First-principles data

diffusion of the interstitial O along the coincidence interface of Al3Sc(111) with two sheets of graphene (3:16 coincidence cell, 30° rotation, graphene strained 1.8% and 1.8%) was studied in RPBE+D4 (remark: the same calculation in r2SCAN missed its lab check; an idealized interface), where its activation energy for migration along [10-1] equals 1.03 eV, its activation energy for migration along [-12-1] equals 1.03 eV, its migration barrier along the easiest direction, referenced to bulk equals 0.60 eV and its migration barrier in the easiest direction minus the bulk's, plus the segregation energy equals -1.04 eV.
diffusion of the interstitial F in bulk fluorite NiSi2 was studied in RPBE (remark: not checked against measurements), where its activation energy for migration equals 0.91 eV.
Vacancy-assisted iridium migration in TiSi2 [Cmcm] (replacing titanium, paired with a titanium vacancy, with a < c < b) was studied in RPBE on r2SCAN geometries (remark: not checked against measurements; activation energies built on it missed their lab check), where its Em along [100] equals 3.77 eV, its upper bound on Em for in-plane migration in (010) equals 4.22 eV, its upper bound on the 3D migration barrier equals 5.66 eV and its energy of the highest solute–vacancy exchange transition state above the lowest-energy solute–vacancy pair equals 3.77 eV.
Vacancy-assisted nickel migration in ScAl [Pm-3m] (substitutional on the Al site, paired with V_Al) was studied in RPBE on r2SCAN geometries (remark: not checked against measurements; the whole cell distorts, so it may depend on the cell's size; activation energies built on it missed their lab check), where its barrier to long-range 3D migration equals 2.10 eV and its energy of the highest solute–vacancy exchange transition state above the lowest-energy solute–vacancy pair equals 2.10 eV.
Within RPBE, diffusion of the interstitial N in bulk tetragonal WSi2 (remark: the same calculation in r2SCAN missed its lab check) is found to have an activation energy for migration of 0.81 eV.
Vacancy-assisted tungsten migration in RuSi [Pm-3m] (substitutional on the Si site, paired with V_Si) was studied in optB86b-vdW on r2SCAN geometries (remark: not checked against measurements; an upper bound; activation energies built on it missed their lab check), where its barrier to long-range 3D migration equals 3.49 eV and its energy of the highest solute–vacancy exchange transition state above the lowest-energy solute–vacancy pair equals 2.58 eV.
Within PBEsol on r2SCAN geometries, vacancy-assisted rhodium migration in CoSi2 [Fm-3m] (starting from Rh_Si + V_Si, lowest-energy pair with Rh moved to the Co site) (remark: not checked against measurements; an upper bound; a lower path may be missing; activation energies built on it missed their lab check) is found to have a barrier to long-range 3D migration of 2.06 eV and an energy of the highest solute–vacancy exchange transition state above the lowest-energy solute–vacancy pair of 1.58 eV.
Within DFT-r2SCAN, silicon diffusing interstitially in TaN [P-62m] (remark: not checked against measurements; a lower path may be missing) is found to have an Em along [001] of 3.42 eV, an upper bound on the 3D migration barrier of 3.79 eV and an interstitial migration energy Em along a path that never takes a substitutional site of 0.99 eV.
Ga migration by the vacancy mechanism in Ti2N [P42/mnm] (on Ti's site, paired with a vacancy of Ti) was studied in PBEsol on r2SCAN geometries (remark: not checked against measurements; activation energies built on it missed their lab check), where its Em along [001] equals 2.31 eV, its upper bound on the 3D migration barrier equals 2.42 eV and its energy of the highest solute–vacancy exchange transition state above the lowest-energy solute–vacancy pair equals 2.31 eV.